Simulation summary

Ba₂ZnWO₆ in Fm3̄m, temperature: 300 | r2SCAN meta-GGA | r2SCAN-BTE phonon thermal conductivity at room temperature, maximised over all directions: 4.70 W m⁻¹ K⁻¹ | κ_L (avg., isotopically pure, 300 K, r2SCAN-BTE): 4.73 W m⁻¹ K⁻¹ | four-phonon (4ph) share of scattering among the phonons responsible for heat transport at room temperature from the Peierls–Boltzmann equation in r2SCAN: 11.1 % | r2SCAN BTE mean free path Λ_50 at 50% thermal conductivity accumulation at room temperature: 11.2 nm | a-axis lattice thermal conductivity at room temperature (r2SCAN, phonon BTE): 4.70 W m⁻¹ K⁻¹ | b-axis lattice thermal conductivity at room temperature from the Boltzmann transport equation with r2SCAN: 4.70 W m⁻¹ K⁻¹
HgZn₂Te₃ in Cc | r2SCAN meta-GGA | r2SCAN-BTE phonon thermal conductivity at room temperature, maximised over all directions: 1.89 W m⁻¹ K⁻¹
Zn2SnGeAs4 in I-4 | r2SCAN meta-GGA | r2SCAN-BTE phonon thermal conductivity at room temperature, maximised over all directions: 16.24 W m⁻¹ K⁻¹
defect chalcopyrite ZnGa₂Te₄ | r²SCAN+rVV10 | r2SCAN-BTE phonon thermal conductivity at room temperature, maximised over all directions: 5.97 W m⁻¹ K⁻¹
BiRhTe in P213 | r²SCAN+rVV10 | r2SCAN-BTE phonon thermal conductivity at room temperature, maximised over all directions: 10.92 W m⁻¹ K⁻¹
o-Zr₃N₄ | r2SCAN meta-GGA | r2SCAN-BTE phonon thermal conductivity at room temperature, maximised over all directions: 8.07 W m⁻¹ K⁻¹
MgTe in F4̄3m, temperature: 300 | r2SCAN meta-GGA | r2SCAN-BTE phonon thermal conductivity at room temperature, maximised over all directions: 18.08 W m⁻¹ K⁻¹ | κ_L (avg., isotopically pure, 300 K, r2SCAN-BTE): 19.17 W m⁻¹ K⁻¹ | four-phonon (4ph) share of scattering among the phonons responsible for heat transport at room temperature from the Peierls–Boltzmann equation in r2SCAN: 19.0 % | r2SCAN BTE mean free path Λ_50 at 50% thermal conductivity accumulation at room temperature: 122.4 nm | a-axis lattice thermal conductivity at room temperature (r2SCAN, phonon BTE): 18.08 W m⁻¹ K⁻¹ | b-axis lattice thermal conductivity at room temperature from the Boltzmann transport equation with r2SCAN: 18.08 W m⁻¹ K⁻¹
Mg₂HgZnSe₄ in I4̄2m | r2SCAN meta-GGA | r2SCAN-BTE phonon thermal conductivity at room temperature, maximised over all directions: 2.64 W m⁻¹ K⁻¹
Ba₃Mo₂O₉ in R3̄c | r2SCAN meta-GGA | r2SCAN-BTE phonon thermal conductivity at room temperature, maximised over all directions: 1.38 W m⁻¹ K⁻¹
La3Ga5ZrO14 in P321 | r2SCAN meta-GGA | r2SCAN-BTE phonon thermal conductivity at room temperature, maximised over all directions: 1.73 W m⁻¹ K⁻¹
Sn₂Se₃ in Pnma | r²SCAN+rVV10 | r2SCAN-BTE phonon thermal conductivity at room temperature, maximised over all directions: 2.93 W m⁻¹ K⁻¹
TiSnO₄ in P4̄2₁m, temperature: 300 | r2SCAN meta-GGA | r2SCAN-BTE phonon thermal conductivity at room temperature, maximised over all directions: 7.95 W m⁻¹ K⁻¹ | κ_L (avg., isotopically pure, 300 K, r2SCAN-BTE): 7.79 W m⁻¹ K⁻¹ | four-phonon (4ph) share of scattering among the phonons responsible for heat transport at room temperature from the Peierls–Boltzmann equation in r2SCAN: 12.2 % | r2SCAN BTE mean free path Λ_50 at 50% thermal conductivity accumulation at room temperature: 19.1 nm | a-axis lattice thermal conductivity at room temperature (r2SCAN, phonon BTE): 7.95 W m⁻¹ K⁻¹ | b-axis lattice thermal conductivity at room temperature from the Boltzmann transport equation with r2SCAN: 7.95 W m⁻¹ K⁻¹
TiMoN₂ in P6₃/mmc, temperature: 300 | r2SCAN meta-GGA (remark: without scattering by electrons; metallic, and in good metals electrons carry most of the heat; the lattice part leaves out scattering by electrons, so may be too high) | r2SCAN-BTE phonon thermal conductivity at room temperature, maximised over all directions: 7.79 W m⁻¹ K⁻¹ | κ_L (avg., isotopically pure, 300 K, r2SCAN-BTE): 7.57 W m⁻¹ K⁻¹ | a-axis lattice thermal conductivity at room temperature (r2SCAN, phonon BTE): 7.79 W m⁻¹ K⁻¹ | b-axis lattice thermal conductivity at room temperature from the Boltzmann transport equation with r2SCAN: 7.79 W m⁻¹ K⁻¹ | κ_L along c at room temperature (r2SCAN-BTE): 5.57 W m⁻¹ K⁻¹
In3AsSe3 in Cm | r²SCAN+rVV10 | r2SCAN-BTE phonon thermal conductivity at room temperature, maximised over all directions: 3.65 W m⁻¹ K⁻¹ | r²SCAN+vdW ratio κ_ph(50 nm grains)/κ_ph(bulk) at room temperature: 61.5 %
SrCaMgAs2 in Cmc21 | r²SCAN+rVV10 | r2SCAN-BTE phonon thermal conductivity at room temperature, maximised over all directions: 3.63 W m⁻¹ K⁻¹
Sr₆CdHf(BO₃)₆ in R3̄ | r2SCAN meta-GGA | r2SCAN-BTE phonon thermal conductivity at room temperature, maximised over all directions: 1.79 W m⁻¹ K⁻¹
Cs₃Bi₇Se₁₂ in Cm | r2SCAN meta-GGA | r2SCAN-BTE phonon thermal conductivity at room temperature, maximised over all directions: 0.90 W m⁻¹ K⁻¹
Ga7AlAs8 in F-43m | r2SCAN meta-GGA | r2SCAN-BTE phonon thermal conductivity at room temperature, maximised over all directions: 33.20 W m⁻¹ K⁻¹
CaBi₂O₄ in C2/m | r²SCAN+rVV10 | r2SCAN-BTE phonon thermal conductivity at room temperature, maximised over all directions: 6.38 W m⁻¹ K⁻¹
Ag2ZrTe3 in C2/m | r2SCAN meta-GGA | r2SCAN-BTE phonon thermal conductivity at room temperature, maximised over all directions: 1.19 W m⁻¹ K⁻¹
Cu3PS4 in Pmn21 | r2SCAN meta-GGA | r2SCAN-BTE phonon thermal conductivity at room temperature, maximised over all directions: 6.00 W m⁻¹ K⁻¹
Cu₂In₂Se₃S in C2 | r2SCAN meta-GGA | r2SCAN-BTE phonon thermal conductivity at room temperature, maximised over all directions: 6.70 W m⁻¹ K⁻¹
MgSiAsP in I2₁2₁2₁ | r2SCAN meta-GGA | r2SCAN-BTE phonon thermal conductivity at room temperature, maximised over all directions: 19.09 W m⁻¹ K⁻¹
PtS in P4₂/m | r2SCAN meta-GGA | r2SCAN-BTE phonon thermal conductivity at room temperature, maximised over all directions: 33.16 W m⁻¹ K⁻¹